Relaxed structures from a DFT study of Cl at the coincidence interface of Cu(111) with N-terminated wurtzite AlN(000-1)

They can include metastable forms and reference structures, such as a clean host or a free molecule. Learned potentials proposed many of the starting structures, and made any amorphous part.

A slab (Al36ClCu88N36, net moment 5.9 μB), relaxed in r2SCAN with the first 31 atoms held:
161
Lattice="8.849 2.1896 0 -6.3207 6.5687 0 0 0 35.87" pbc="T T F"
N 1.267 1.196 14.029
N 4.219 1.945 14.029
N 7.164 2.667 14.021
N -0.851 3.387 14.015
N 2.095 4.127 14.029
N 5.051 4.865 14.015
N -2.94 5.584 14.015
N -0.003 6.316 14.021
N 2.949 7.043 14.021
Al 0.829 2.896 14.648
Al 3.787 3.656 14.648
Al -3.355 7.284 14.648
Al -4.211 4.38 14.658
Al 6.729 4.367 14.658
Al -1.257 5.089 14.658
Al 1.676 5.836 14.672
Al -0.412 8.021 14.672
Al 2.525 8.737 14.672
Cu -0.004 0.984 17.049
Cu 6.314 3.134 16.995
Cu -1.249 3.168 16.955
Cu -2.552 5.348 16.955
Cu 0.017 5.346 16.995
Cu 2.546 5.334 17.049
Cu 5.061 5.319 16.955
Cu -5.071 5.355 16.995
Cu -1.282 7.519 17.049
Cu 1.263 7.531 16.978
Cu 2.513 0.97 17.111
Cu 3.792 3.136 17.111
Cu 1.276 3.161 17.111
N 0.842 2.909 6.502
N 4.634 6.559 6.502
N -0.423 8.018 6.501
N 3.791 3.639 6.729
N 6.741 4.369 6.729
N -1.265 5.098 6.729
N 1.684 5.828 6.728
N -3.372 7.288 6.729
N 2.527 8.748 6.728
Al 1.244 1.284 7.069
Al 4.29 1.914 7.068
Al 7.104 2.61 7.066
Al -0.767 3.373 7.067
Al 2.048 4.07 7.069
Al 5.036 4.933 7.067
Al -3.008 5.53 7.067
Al -0.02 6.393 7.066
Al 3.025 7.023 7.066
N 1.265 1.201 9.017
N 4.208 1.938 9.017
N 7.166 2.668 9.015
N -0.848 3.396 9.016
N 2.109 4.128 9.018
N 5.055 4.851 9.016
N -2.947 5.59 9.016
N 0.001 6.31 9.015
N 2.943 7.047 9.015
Al 0.842 2.908 9.585
Al 3.79 3.639 9.596
Al 6.74 4.368 9.592
Al -1.264 5.098 9.592
Al 1.685 5.829 9.594
Al 4.634 6.56 9.58
Al -3.372 7.289 9.596
Al -0.423 8.018 9.583
Al 2.527 8.748 9.595
N 0.841 2.907 11.512
N 3.789 3.64 11.519
N 6.738 4.367 11.511
N -1.262 5.097 11.511
N 1.685 5.829 11.515
N 4.634 6.562 11.505
N -3.37 7.289 11.519
N -0.423 8.017 11.508
N 2.526 8.748 11.515
Al 1.263 1.203 12.104
Al 4.216 1.938 12.104
Al 7.161 2.665 12.099
Al -0.847 3.392 12.094
Al 2.102 4.127 12.104
Al 5.054 4.86 12.094
Al -2.947 5.584 12.094
Al -0.001 6.315 12.099
Al 2.949 7.046 12.1
Cu -0.01 2.424 19.119
Cu 5.069 2.41 19.135
Cu 7.581 2.411 19.107
Cu -3.804 4.604 19.065
Cu -1.269 4.617 19.065
Cu 1.263 4.624 19.133
Cu 3.798 4.611 19.121
Cu 6.325 4.605 19.066
Cu -5.076 6.79 19.129
Cu -2.532 6.79 19.119
Cu 0.005 6.799 19.11
Cu 2.521 6.802 19.112
Cu 2.526 2.419 19.161
Cu -2.537 3.875 21.134
Cu -1.28 1.681 21.16
Cu 1.251 1.68 21.182
Cu 3.792 1.683 21.187
Cu 6.321 1.679 21.181
Cu -0.017 3.876 21.162
Cu 2.522 3.879 21.191
Cu 5.054 3.878 21.169
Cu -3.797 6.06 21.163
Cu -1.266 6.06 21.162
Cu 1.261 6.067 21.182
Cu 3.79 6.068 21.165
Cu 2.518 8.251 21.18
Cu -0.018 0.951 23.233
Cu 2.518 0.956 23.237
Cu -1.284 3.139 23.222
Cu 1.248 3.143 23.229
Cu 6.308 3.14 23.24
Cu -5.064 5.33 23.231
Cu -2.539 5.331 23.221
Cu -0.008 5.331 23.231
Cu 2.527 5.333 23.246
Cu 5.051 5.331 23.235
Cu -1.27 7.521 23.24
Cu 3.788 3.143 23.251
Cu 1.259 7.517 23.251
Cu -0.023 2.403 25.283
Cu 2.505 2.42 25.303
Cu 5.054 2.41 25.325
Cu 7.571 2.401 25.303
Cu -3.807 4.591 25.296
Cu -1.283 4.596 25.275
Cu 1.252 4.6 25.294
Cu 3.79 4.596 25.317
Cu 6.305 4.587 25.312
Cu -5.075 6.782 25.281
Cu -2.547 6.79 25.284
Cu -0.012 6.791 25.302
Cu 2.528 6.782 25.311
Cu 1.24 1.65 27.319
Cu 3.781 1.679 27.322
Cu -0.014 3.858 27.31
Cu -3.833 6.027 27.345
Cu -1.28 6.051 27.314
Cu -1.308 1.651 27.367
Cu 6.32 1.698 27.422
Cu -2.57 3.842 27.357
Cu 2.522 3.903 27.375
Cu 5.052 3.878 27.435
Cu 1.265 6.066 27.358
Cu 3.8 6.054 27.41
Cu 2.522 8.225 27.368
Cu 2.501 0.919 29.332
Cu -0.012 0.96 29.317
Cu 3.706 3.059 29.338
Cu -1.243 3.151 29.31
Cu -2.52 5.323 29.306
Cu -0.045 5.306 29.345
Cu -1.325 7.481 29.339
Cu 1.229 3.102 29.369
Cu 2.498 5.255 29.436
Cu 1.207 7.534 29.391
Cl 2.549 6.839 31.06
